DFT results

According to r2SCAN+rVV10, the etch step CH2F2(g) → CH2 (on 1 N) + 2 F (each on 1 Al) (CH2F2 breaking its C-F bond) on clean (10-10) facet of AlN (0.93 nm² cell) (remark: charges from the smooth valence density) has an AIM atomic charge of the reacting Al at the TS geometry of 2.43 e, an AIM atomic charge of the reacting N at the TS geometry of -2.20 e, an AIM atomic charge of the reacting C at the TS geometry of 0.73 e and an AIM atomic charge of the reacting F at the TS geometry of -0.78 e.
According to r2SCAN+rVV10, the reaction PhCOOH → C7H5O2* + H* (by O-H scission; PhCOOH = benzoic acid) on amorphous Al2O3 film surface with an areal OH density of 7.2/nm² (1.11 nm² cell) (remark: one patch of a glass that a learned potential made; other bonds change too; the slab has a lower form) has a QTAIM charge of the reacting Al atom at the transition state of 2.60 e and a QTAIM charge of the reacting H atom at the transition state of 0.63 e.
According to r2SCAN+rVV10, the reaction O-H* + O-AlMe(OiPr)* → (O)2Al(OiPr)* + CH4 (later ligand exchange; following O-H* + AlMe2(OiPr) → O-AlMe(OiPr)* + CH4; the grafted Al is bonded to one O and one OH of the surface) on OH-covered a-SiO2 with 4.1 OH nm⁻² (1.45 nm² cell) (remark: one patch of a glass that a learned potential made) has a q_B(reacting Al, TS) of 2.55 e and a q_B(reacting C, TS) of -0.75 e.